First-principles data

Q: What does RPBE give for substitutional Ta on the Co site at the coincidence-site interface of Si-terminated CoSi<sub>2</sub>(111) and N-terminated WC-structured TaN(0001) (areal solute density 1/0.86 nm⁻², commensurate 7:12 surface cells, θ = 10.9°, ε(TaN) = -2.2%, -2.2%) (remark: not checked against measurements; an idealized interface, with no sites tried inside the TaN; may depend strongly on the coverage; a lower structure may exist; the clean interface may be only metastable; the solute relaxes over 1 Å off that site)?
A: The segregation energy from its most stable form, off the lattice sites beside an empty Co site, in bulk CoSi2 (negative if bound) (most stable site) is -2.97 eV.